Calculated properties

| Formula | Case | Theory | Remark | Energy relative to the rutile phase [meV per formula unit] |
|---|---|---|---|---|
| α-PbO2-type TiO2 with 1 Ca for Ti and 2 Ta for Ti in 16 formula units | lowest arrangement found, stress-free | DFT-PBEsol | the same calculation in r2SCAN+rVV10 missed its lab check; the rutile cell can't hold a distortion that may lower it; these methods wrongly put other TiO2 phases below rutile; the α-PbO2-type cell's phonons weren't tested | -35.3 |
| (Be, W) co-doped TiO2 in the α-PbO2 structure (1 Be and 1 W on Ti sites per 8 f.u.) | most stable arrangement identified, cell fully relaxed at 0 GPa | r²SCAN+rVV10 | this method missed its lab check; the rutile cell is partly reconstructed; the α-PbO2-type cell is partly reconstructed; these methods wrongly put other TiO2 phases below rutile; the α-PbO2-type cell's phonons weren't tested | -23.9 |
| brookite TiO2 with 2 Sr for Ti and 2 O vacancies in 8 formula units | most stable arrangement identified, cell fully relaxed at 0 GPa | DFT-PBEsol | the same calculation in r2SCAN+rVV10 missed its lab check; the rutile cell is probably only metastable; the rutile cell is partly reconstructed; functionals give different forms of the rutile cell; the brookite cell is probably only metastable; the brookite cell is partly reconstructed; these methods wrongly put other TiO2 phases below rutile; the brookite cell's phonons weren't tested | -110.3 |
| Al-substituted anatase TiO2 with 2 Al on the Ti sublattice and 1 vacancy on the O sublattice per 12 f.u. | disorder modeled by one quasirandom supercell at zero stress | DFT-PBEsol | the same calculation in r2SCAN+rVV10 missed its lab check; these methods wrongly put other TiO2 phases below rutile | -73.0 |
| α-PbO2-type GeO2 | stress-free | DFT (LDA) | the same calculation in r2SCAN+rVV10 missed its lab check; the α-PbO2-type cell's phonons weren't tested | 90.8 |
| TiO2 in the α-PbO2 structure with 1 Ti replaced by Be and 1 oxygen vacancy in a cell of 8 formula units | most stable arrangement identified, cell fully relaxed at 0 GPa | HSE06 on r²SCAN+rVV10 geometries | the same calculation in r2SCAN+rVV10 missed its lab check; the α-PbO2-type cell is partly reconstructed; these methods wrongly put other TiO2 phases below rutile; the α-PbO2-type cell's phonons weren't tested | -5.8 |
| brookite TiO2 with 3 Zr for Ti in 8 formula units | one quasi-random cell, stress-free | DFT (LDA) | the same calculation in r2SCAN+rVV10 missed its lab check; the brookite cell is partly reconstructed; these methods wrongly put other TiO2 phases below rutile; the brookite cell's phonons weren't tested | -61.9 |
| Dy-substituted anatase TiO2 with 2 Dy on the Ti sublattice and 1 vacancy on the O sublattice per 8 f.u. | most stable arrangement identified, cell fully relaxed at 0 GPa | HSE06 on r²SCAN+rVV10 geometries | the same calculation in r2SCAN+rVV10 missed its lab check; the anatase cell is probably only metastable; the anatase cell is partly reconstructed; these methods wrongly put other TiO2 phases below rutile | -98.4 |
| brookite TiO2 with 6 Ti replaced by Sn in a cell of 8 formula units | disorder modeled by one quasirandom supercell at zero stress | DFT (LDA) | the same calculation in r2SCAN+rVV10 missed its lab check; these methods wrongly put other TiO2 phases below rutile; the brookite cell's phonons weren't tested | 114.0 |
| α-PbO2-structured TiO2 with 1 Ti replaced by Dy and 1 O replaced by F in a cell of 8 formula units | most stable arrangement identified, cell fully relaxed at 0 GPa | DFT-PBEsol | the same calculation in r2SCAN+rVV10 missed its lab check; the α-PbO2-type cell is partly reconstructed; these methods wrongly put other TiO2 phases below rutile; the α-PbO2-type cell's phonons weren't tested | -32.2 |
| α-PbO2 phase of TiO2 with 7 tin in place of titanium per 8 formula units | disorder modeled by one quasirandom supercell at zero stress | HSE06 on r²SCAN+rVV10 geometries | the same calculation in r2SCAN+rVV10 missed its lab check; these methods wrongly put other TiO2 phases below rutile; the α-PbO2-type cell's phonons weren't tested | 37.6 |
| gallium- and tantalum-doped TiO2 anatase (1 Ga and 1 Ta in place of titanium in 16 formula units) | most stable arrangement identified, cell fully relaxed at 0 GPa | HSE06 on r²SCAN+rVV10 geometries | the same calculation in r2SCAN+rVV10 missed its lab check; these methods wrongly put other TiO2 phases below rutile | -76.8 |
| anatase TiO2 with 2 Gd for Ti and 1 O vacancy in 12 formula units | lowest arrangement found, stress-free | DFT (LDA) | the same calculation in r2SCAN+rVV10 missed its lab check; the rutile cell is partly reconstructed; the rutile cell can't hold a distortion that may lower it; the anatase cell is partly reconstructed; these methods wrongly put other TiO2 phases below rutile | -81.4 |
| baddeleyite-type TiO2 with 2 Zr for Ti in 8 formula units | disorder modeled by one quasirandom supercell at zero stress | HSE06 on r²SCAN+rVV10 geometries | not checked against measurements; these methods wrongly put other TiO2 phases below rutile; the baddeleyite-type cell's phonons weren't tested | 77.8 |
| Nd-substituted anatase TiO2 with 2 Nd on the Ti sublattice and 1 vacancy on the O sublattice per 12 f.u. | most stable arrangement identified, cell fully relaxed at 0 GPa | HSE06 on r²SCAN+rVV10 geometries | the same calculation in r2SCAN+rVV10 missed its lab check; the rutile cell is partly reconstructed; the rutile cell can't hold a distortion that may lower it; the anatase cell is partly reconstructed; these methods wrongly put other TiO2 phases below rutile | -115.6 |
| α-PbO2-type TiO2 with 4 Ge for Ti in 8 formula units | one quasi-random cell, stress-free | HSE06 on r²SCAN+rVV10 geometries | the same calculation in r2SCAN+rVV10 missed its lab check; these methods wrongly put other TiO2 phases below rutile; the α-PbO2-type cell's phonons weren't tested | 29.4 |
| anatase TiO2 with 1 Nd for Ti and 1 F for O in 8 formula units | lowest arrangement found, stress-free | HSE06 on r²SCAN+rVV10 geometries | the same calculation in r2SCAN+rVV10 missed its lab check; the rutile cell is partly reconstructed; these methods wrongly put other TiO2 phases below rutile | -89.5 |
| (Sc, Ta) co-doped TiO2 in the α-PbO2 structure (1 Sc and 1 Ta on Ti sites per 8 f.u.) | most stable arrangement identified, cell fully relaxed at 0 GPa | DFT-PBEsol | the same calculation in r2SCAN+rVV10 missed its lab check; these methods wrongly put other TiO2 phases below rutile; the α-PbO2-type cell's phonons weren't tested | -27.1 |
| TiO2 in the anatase structure with Ti-site substitution of 1 C per 8 f.u. | relaxed to zero stress | r²SCAN+rVV10 | this method missed its lab check; these methods wrongly put other TiO2 phases below rutile | 66.8 |
| vanadium- and nitrogen-doped TiO2 anatase (1 V in place of titanium and 1 N in place of oxygen in 8 formula units) | most stable arrangement identified, cell fully relaxed at 0 GPa | DFT (LDA) | the same calculation in r2SCAN+rVV10 missed its lab check; these methods wrongly put other TiO2 phases below rutile | -25.7 |
| (In, Sb) co-doped TiO2 in the α-PbO2 structure (1 In and 1 Sb on Ti sites per 8 f.u.) | most stable arrangement identified, cell fully relaxed at 0 GPa | r²SCAN+rVV10 | this method missed its lab check; these methods wrongly put other TiO2 phases below rutile; the α-PbO2-type cell's phonons weren't tested | -35.9 |
| (Dy, Ta) co-doped TiO2 in the α-PbO2 structure (1 Dy and 1 Ta on Ti sites per 8 f.u.) | most stable arrangement identified, cell fully relaxed at 0 GPa | HSE06 on r²SCAN+rVV10 geometries | the same calculation in r2SCAN+rVV10 missed its lab check; the α-PbO2-type cell is partly reconstructed; these methods wrongly put other TiO2 phases below rutile; the α-PbO2-type cell's phonons weren't tested | -50.6 |
| brookite TiO2:Sc (2 Sc_Ti + 1 V_O per 8 f.u.) | most stable arrangement identified, cell fully relaxed at 0 GPa | r²SCAN+rVV10 | this method missed its lab check; these methods wrongly put other TiO2 phases below rutile; the brookite cell's phonons weren't tested | 11.7 |
| TiO2 in the α-PbO2 structure with 2 Ti replaced by La and 1 oxygen vacancy in a cell of 12 formula units | most stable arrangement identified, cell fully relaxed at 0 GPa | HSE06 on r²SCAN+rVV10 geometries | the same calculation in r2SCAN+rVV10 missed its lab check; the rutile cell is probably only metastable; the rutile cell is partly reconstructed; the rutile cell can't hold a distortion that may lower it; the α-PbO2-type cell is probably only metastable; the α-PbO2-type cell is partly reconstructed; these methods wrongly put other TiO2 phases below rutile; the α-PbO2-type cell's phonons weren't tested | -49.0 |
| (Sc, Sb) co-doped TiO2 in the α-PbO2 structure (1 Sc and 1 Sb on Ti sites per 8 f.u.) | most stable arrangement identified, cell fully relaxed at 0 GPa | r²SCAN+rVV10 | this method missed its lab check; these methods wrongly put other TiO2 phases below rutile; the α-PbO2-type cell's phonons weren't tested | -20.7 |
| (Mg, Ta) co-doped TiO2 in the α-PbO2 structure (4 Mg and 8 Ta on Ti sites per 12 f.u.) | most stable arrangement identified, cell fully relaxed at 0 GPa | r²SCAN+rVV10 | this method missed its lab check; these methods wrongly put other TiO2 phases below rutile; the α-PbO2-type cell's phonons weren't tested | 30.4 |
| anatase-type TiO2 doped with 2 Ti-site La and 2 O-site Cl per 8 formula units | most stable arrangement identified, cell fully relaxed at 0 GPa | DFT (LDA) | the same calculation in r2SCAN+rVV10 missed its lab check; the rutile cell is probably only metastable; the rutile cell is partly reconstructed; the anatase cell is probably only metastable; the anatase cell is partly reconstructed; these methods wrongly put other TiO2 phases below rutile | -9.3 |
| TiO2 in the anatase structure with Ti-site substitution of 1 Ge per 8 f.u. | relaxed to zero stress | HSE06 on r²SCAN+rVV10 geometries | the same calculation in r2SCAN+rVV10 missed its lab check; these methods wrongly put other TiO2 phases below rutile | -66.9 |
| brookite TiO2 with 2 Ti replaced by Ge in a cell of 8 formula units | disorder modeled by one quasirandom supercell at zero stress | r²SCAN+rVV10 | this method missed its lab check; these methods wrongly put other TiO2 phases below rutile; the brookite cell's phonons weren't tested | 7.6 |
| neodymium- and tantalum-doped TiO2 anatase (1 Nd and 1 Ta in place of titanium in 8 formula units) | most stable arrangement identified, cell fully relaxed at 0 GPa | DFT-PBEsol | the same calculation in r2SCAN+rVV10 missed its lab check; functionals give different forms of the rutile cell; these methods wrongly put other TiO2 phases below rutile | -95.4 |
| baddeleyite-type TiO2 with 3 Hf for Ti in 8 formula units | disorder modeled by one quasirandom supercell at zero stress | DFT-PBEsol | not checked against measurements; these methods wrongly put other TiO2 phases below rutile; the baddeleyite-type cell's phonons weren't tested | -37.4 |
| α-PbO2-structured TiO2 with 1 Ti replaced by Zn and 2 O replaced by F in a cell of 8 formula units | most stable arrangement identified, cell fully relaxed at 0 GPa | r²SCAN+rVV10 | this method missed its lab check; these methods wrongly put other TiO2 phases below rutile; the α-PbO2-type cell's phonons weren't tested | 4.9 |